First-principles data

## Ti$_{5}$Pt$_{4}$Au in No. 123
r²SCAN results
volume per atom: 15.7 Å³/atom

## Co$_{5}$Ni$_{2}$Rh$_{2}$ in No. 2
r²SCAN results
mean net atomic charge of Co from Bader analysis: 0.20 e
mean net atomic charge of Ni from Bader analysis: -0.09 e
mean net atomic charge of Rh from Bader analysis: -0.42 e

## Ba$_{2}$Zn$_{4}$Ga in No. 11
r²SCAN results
5p-projected electron count per Ba site in the occupied bands: 6.0
centroid of the occupied Ba 5p PDOS (E$_{F}$ = 0): -14.02 eV
3d-projected electron count per Zn site in the occupied bands: 10
centroid of the occupied Zn 3d PDOS (E$_{F}$ = 0): -7.41 eV
4s-projected electron count per Ga site in the occupied bands: 1.7
centroid of the occupied Ga 4s PDOS (E$_{F}$ = 0): -5.94 eV

## Sr$_{2}$CoIn$_{3}$ in No. 194
r²SCAN results
net spin moment: 0.00 μB per atom